Simulation summary

| formula | space group | system | theory | formation energy [eV/atom] | experiment |
|---|---|---|---|---|---|
| Ba2Cu3Ag | P-3m1, trigonal | - | DFT-r2SCAN | -0.04 | - |
| Na3Li2Ir3N3 | P-62m, hexagonal | - | DFT-r2SCAN | -0.23 | - |
| TeCl3F3 | R3m | - | r²SCAN+D4 | -1.39 | - |
| HgSbF4 | P1, triclinic | - | DFT-r2SCAN | -2.07 | - |
| NiCoMn2O6 | R3, rhombohedral | - | r²SCAN+U | -1.67 | - |
| LaBiO2Se | Amm2, orthorhombic | no spin | DFT-r2SCAN | -2.20 | - |
| LiSr2PdH6 | P4/mmm, tetragonal | - | DFT-r2SCAN | -0.53 | - |
| TlLuS2 | R-3m | - | DFT-r2SCAN | -1.68 | - |
| Rb2ZnGeSe4 | P2_1, monoclinic | - | r²SCAN+rVV10 | -0.95 | - |
| Y2O2(O2) | C2/m, monoclinic | - | r²SCAN+rVV10 | -3.10 | - |
| LiSnI3 | Imm2, orthorhombic | - | r²SCAN+rVV10 | -0.83 | - |
| Os4PtBe3 | P4/mmm, tetragonal | - | DFT-r2SCAN | -0.28 | - |
| LiBaAs | P-6m2 | - | r²SCAN+rVV10 | -1.15 | - |
| Mg3Ti5C2O4 | P3m1, trigonal | - | DFT-r2SCAN | -1.99 | - |
| europium hexaboride (EuB6) | Pm-3m, cubic | - | DFT-r2SCAN | -0.55 | - |
| rutile MgF2 | P42/mnm | - | PBE0 | -3.70 | formation enthalpy = -1120 kJ/mol (298 K) |
| zirconium monobromide (ZrBr) | R-3m, rhombohedral | - | r²SCAN+rVV10 | -1.18 | - |
| niobium monohydride (NbH) | Cccm, orthorhombic | - | DFT-r2SCAN | -0.28 | - |
| PbPtI6 | C2/c | - | r²SCAN+rVV10 | -0.36 | - |
| Hf4N5 | C2/m, monoclinic | - | DFT-r2SCAN | -1.90 | - |
| Mg3Pt5 | Cmmm, orthorhombic | - | DFT-r2SCAN | -0.77 | - |
| LiPt2Zn | P4/mmm | - | DFT-PBEsol | -0.54 | - |
| AcGaO | Cmcm, orthorhombic | - | r²SCAN+rVV10 | -2.25 | - |
| KNa2BP2 | P4_2/mnm, tetragonal | - | r²SCAN+rVV10 | -0.45 | - |